compound & space group & theory & result \\
\hline
Pb4SnTeS4 & R3m & r²SCAN+rVV10 & V$_{zz}$ at the Sn nucleus -0.43 ×10²¹ V/m²; EFG asymmetry parameter η at the Sn site 0.00; V$_{zz}$ at the Te nucleus 11.5 ×10²¹ V/m²; EFG asymmetry parameter η at the Te site 0.00 \\
LiCl & P63mc & r2SCAN meta-GGA & V$_{zz}$ at the Li nucleus 0.006 ×10²¹ V/m²; EFG asymmetry parameter η at the Li site 0.00; Li NQCC (absolute value) 0.0059 MHz; highest-frequency Li NQR line 0.0029 MHz; V$_{zz}$ at the Cl nucleus -0.127 ×10²¹ V/m²; EFG asymmetry parameter η at the Cl site 0.00 \\
orthorhombic Nb$_{4}$RuIr$_{3}$ & Pmmm & r2SCAN meta-GGA & V$_{zz}$ at the Ru nucleus 6.15 ×10²¹ V/m²; EFG asymmetry parameter η at the Ru site 0.04; Ru NQCC (absolute value) 68.4 MHz; highest-frequency Ru NQR line 20.5 MHz \\
monoclinic Na$_{2}$CeSc$_{2}$Se$_{6}$ & C2/m & r²SCAN+rVV10 & V$_{zz}$ at the Na nucleus -0.182 ×10²¹ V/m²; EFG asymmetry parameter η at the Na site 0.21; Na NQCC (absolute value) 0.458 MHz; highest-frequency Na NQR line 0.231 MHz; V$_{zz}$ at the Ce nucleus 5.01 ×10²¹ V/m²; EFG asymmetry parameter η at the Ce site 0.18 \\
tetragonal BaMg$_{2}$Al$_{2}$ & I4/mmm & r2SCAN meta-GGA & V$_{zz}$ at the Ba nucleus 7.06 ×10²¹ V/m²; EFG asymmetry parameter η at the Ba site 0.00; Ba NQCC (absolute value) 40.3 MHz; highest-frequency Ba NQR line 20.1 MHz; V$_{zz}$ at the Mg nucleus -0.34 ×10²¹ V/m²; EFG asymmetry parameter η at the Mg site 0.00 \\
trigonal CsYW$_{2}$O$_{8}$ & P$\bar{3}$m1 & r2SCAN meta-GGA & V$_{zz}$ at the W nucleus 3.62 ×10²¹ V/m²; EFG asymmetry parameter η at the W site 0.00 \\
orthorhombic Ca$_{2}$BiNbO$_{6}$ & Cmc2$_{1}$ & r2SCAN meta-GGA & V$_{zz}$ at the Ca nucleus -3.47 ×10²¹ V/m²; EFG asymmetry parameter η at the Ca site 0.76; Ca NQCC (absolute value) 3.42 MHz; highest-frequency Ca NQR line 0.687 MHz; V$_{zz}$ at the Bi nucleus -25.3 ×10²¹ V/m²; EFG asymmetry parameter η at the Bi site 0.40 \\
NiRhAs & P4/nmm & r2SCAN meta-GGA & V$_{zz}$ at the As nucleus -4.38 ×10²¹ V/m²; EFG asymmetry parameter η at the As site 0.00; As NQCC (absolute value) 32.9 MHz; highest-frequency As NQR line 16.5 MHz \\
tetragonal Ti$_{5}$Ru$_{4}$Ag & P4/mmm & r2SCAN meta-GGA & V$_{zz}$ at the Ag nucleus 0.35 ×10²¹ V/m²; EFG asymmetry parameter η at the Ag site 0.00 \\
Pd2AgAl & P4/mmm & r2SCAN meta-GGA & V$_{zz}$ at the Pd nucleus 2.38 ×10²¹ V/m²; EFG asymmetry parameter η at the Pd site 0.00; Pd NQCC (absolute value) 38.0 MHz; highest-frequency Pd NQR line 11.4 MHz; V$_{zz}$ at the Ag nucleus -1.64 ×10²¹ V/m²; EFG asymmetry parameter η at the Ag site 0.00 \\
orthorhombic Pd$_{2}$PtIn & Pmmn & r2SCAN meta-GGA & V$_{zz}$ at the Pd nucleus 2.00 ×10²¹ V/m²; EFG asymmetry parameter η at the Pd site 0.73; Pd NQCC (absolute value) 31.9 MHz; highest-frequency Pd NQR line 8.82 MHz; V$_{zz}$ at the In nucleus -1.43 ×10²¹ V/m²; EFG asymmetry parameter η at the In site 0.44 \\
tetragonal VRh$_{4}$Zn$_{2}$Ge & P4/mmm & r2SCAN meta-GGA & V$_{zz}$ at the V nucleus -6.19 ×10²¹ V/m²; EFG asymmetry parameter η at the V site 0.00; V NQCC (absolute value) 7.78 MHz; highest-frequency V NQR line 1.67 MHz; V$_{zz}$ at the Rh nucleus -2.20 ×10²¹ V/m²; EFG asymmetry parameter η at the Rh site 0.80 \\
Pd8AgBi2 & C2/m & r2SCAN meta-GGA & V$_{zz}$ at the Ag nucleus -1.79 ×10²¹ V/m²; EFG asymmetry parameter η at the Ag site 0.63; V$_{zz}$ at the Bi nucleus -14.2 ×10²¹ V/m²; EFG asymmetry parameter η at the Bi site 0.43; Bi NQCC (absolute value) 145 MHz; highest-frequency Bi NQR line 23.7 MHz \\
Y2VRu5Si2 & P4/mbm & r2SCAN meta-GGA & V$_{zz}$ at the Y nucleus 10.1 ×10²¹ V/m²; EFG asymmetry parameter η at the Y site 0.64; V$_{zz}$ at the V nucleus -0.23 ×10²¹ V/m²; EFG asymmetry parameter η at the V site 0.00; V NQCC (absolute value) 0.290 MHz; highest-frequency V NQR line 0.062 MHz \\
rhombohedral IrSe$_{2}$F & R3m & r²SCAN+rVV10 & V$_{zz}$ at the F nucleus 23.0 ×10²¹ V/m²; EFG asymmetry parameter η at the F site 0.00 \\
monoclinic CaIrGe & P2$_{1}$/c & r2SCAN meta-GGA & V$_{zz}$ at the Ca nucleus -1.40 ×10²¹ V/m²; EFG asymmetry parameter η at the Ca site 0.35; Ca NQCC (absolute value) 1.38 MHz; highest-frequency Ca NQR line 0.293 MHz; V$_{zz}$ at the Ge nucleus -9.42 ×10²¹ V/m²; EFG asymmetry parameter η at the Ge site 0.85 \\
monoclinic Ca$_{4}$InSi & C2/c & r2SCAN meta-GGA & V$_{zz}$ at the In nucleus 9.68 ×10²¹ V/m²; EFG asymmetry parameter η at the In site 0.99; In NQCC (absolute value) 181 MHz; highest-frequency In NQR line 27.6 MHz; V$_{zz}$ at the Si nucleus 7.12 ×10²¹ V/m²; EFG asymmetry parameter η at the Si site 0.11 \\
tetragonal Mg$_{3}$Cu$_{2}$Zn & P4/mmm & r2SCAN meta-GGA & V$_{zz}$ at the Cu nucleus 0.22 ×10²¹ V/m²; EFG asymmetry parameter η at the Cu site 0.00; Cu NQCC (absolute value) 1.15 MHz; highest-frequency Cu NQR line 0.573 MHz; V$_{zz}$ at the Zn nucleus -0.40 ×10²¹ V/m²; EFG asymmetry parameter η at the Zn site 0.00 \\
orthorhombic Ca$_{3}$Mg$_{4}$Ag$_{4}$ & Immm & r2SCAN meta-GGA & V$_{zz}$ at the Mg nucleus -0.53 ×10²¹ V/m²; EFG asymmetry parameter η at the Mg site 0.01; Mg NQCC (absolute value) 2.55 MHz; highest-frequency Mg NQR line 0.764 MHz \\
monoclinic ZrSCl$_{3}$ & P2/c & r²SCAN+rVV10 & V$_{zz}$ at the Zr nucleus 2.31 ×10²¹ V/m²; EFG asymmetry parameter η at the Zr site 0.38; Zr NQCC (absolute value) 9.83 MHz; highest-frequency Zr NQR line 2.87 MHz; V$_{zz}$ at the S nucleus 20.8 ×10²¹ V/m²; EFG asymmetry parameter η at the S site 0.09 \\
orthorhombic Ba$_{2}$YScS$_{5}$ & Cmc2$_{1}$ & r²SCAN+rVV10 & V$_{zz}$ at the Y nucleus 2.99 ×10²¹ V/m²; EFG asymmetry parameter η at the Y site 0.75; V$_{zz}$ at the Sc nucleus 2.03 ×10²¹ V/m²; EFG asymmetry parameter η at the Sc site 0.94; Sc NQCC (absolute value) 10.8 MHz; highest-frequency Sc NQR line 2.09 MHz \\
orthorhombic palladium diselenide & Cmce & r²SCAN+rVV10 & V$_{zz}$ at the Se nucleus -3.47 ×10²¹ V/m²; EFG asymmetry parameter η at the Se site 0.74 \\
monoclinic manganese gallium sulfide & Pm & r2SCAN meta-GGA & V$_{zz}$ at the Mn nucleus 3.38 ×10²¹ V/m²; EFG asymmetry parameter η at the Mn site 0.50; Mn NQCC (absolute value) 27.0 MHz; highest-frequency Mn NQR line 7.75 MHz \\
tetragonal Ba$_{2}$Pd$_{4}$InSb$_{3}$ & P$\bar{4}$m2 & r2SCAN meta-GGA & V$_{zz}$ at the Ba nucleus 2.29 ×10²¹ V/m²; EFG asymmetry parameter η at the Ba site 0.56; Ba NQCC (absolute value) 13.1 MHz; highest-frequency Ba NQR line 6.88 MHz; V$_{zz}$ at the In nucleus -4.37 ×10²¹ V/m²; EFG asymmetry parameter η at the In site 0.00 \\
monoclinic IrTeSe$_{4}$ & C2/m & r²SCAN+rVV10 & V$_{zz}$ at the Te nucleus 11.5 ×10²¹ V/m²; EFG asymmetry parameter η at the Te site 0.23 \\
Ba2RhPd & P21/m & r2SCAN meta-GGA & V$_{zz}$ at the Rh nucleus -6.34 ×10²¹ V/m²; EFG asymmetry parameter η at the Rh site 0.11; V$_{zz}$ at the Pd nucleus -8.25 ×10²¹ V/m²; EFG asymmetry parameter η at the Pd site 0.16; Pd NQCC (absolute value) 132 MHz; highest-frequency Pd NQR line 39.3 MHz \\
monoclinic CsLi$_{2}$(SH)$_{3}$ & P2$_{1}$/m & r2SCAN meta-GGA & V$_{zz}$ at the Cs nucleus 3.77 ×10²¹ V/m²; EFG asymmetry parameter η at the Cs site 0.74; Cs NQCC (absolute value) 0.312 MHz; highest-frequency Cs NQR line 0.063 MHz; V$_{zz}$ at the Li nucleus 0.056 ×10²¹ V/m²; EFG asymmetry parameter η at the Li site 0.98 \\
orthorhombic Ti$_{2}$Te & Cmcm & r2SCAN meta-GGA & V$_{zz}$ at the Te nucleus 9.14 ×10²¹ V/m²; EFG asymmetry parameter η at the Te site 0.48 \\
orthorhombic Ca$_{3}$Pd$_{2}$Ge$_{7}$ & Cmmm & r2SCAN meta-GGA & V$_{zz}$ at the Pd nucleus -3.54 ×10²¹ V/m²; EFG asymmetry parameter η at the Pd site 0.05; Pd NQCC (absolute value) 56.5 MHz; highest-frequency Pd NQR line 17.0 MHz \\
rhombohedral SrPd$_{6}$Ga$_{12}$ & R$\bar{3}$m & r2SCAN meta-GGA & V$_{zz}$ at the Sr nucleus -3.00 ×10²¹ V/m²; EFG asymmetry parameter η at the Sr site 0.00; Sr NQCC (absolute value) 22.1 MHz; highest-frequency Sr NQR line 3.68 MHz; V$_{zz}$ at the Pd nucleus 0.95 ×10²¹ V/m²; EFG asymmetry parameter η at the Pd site 0.62 \\
Ca2Rh3Ge & R-3m & r2SCAN meta-GGA & V$_{zz}$ at the Ca nucleus 0.01 ×10²¹ V/m²; V$_{zz}$ at the Rh nucleus -8.13 ×10²¹ V/m²; EFG asymmetry parameter η at the Rh site 0.33; V$_{zz}$ at the Ge nucleus -8.44 ×10²¹ V/m²; EFG asymmetry parameter η at the Ge site 0.00; Ge NQCC (absolute value) 40.0 MHz \\
tetragonal TaPd$_{5}$Al$_{4}$ & P4/mmm & r2SCAN meta-GGA & V$_{zz}$ at the Ta nucleus 3.80 ×10²¹ V/m²; EFG asymmetry parameter η at the Ta site 0.00; Ta NQCC (absolute value) 292 MHz; highest-frequency Ta NQR line 62.5 MHz \\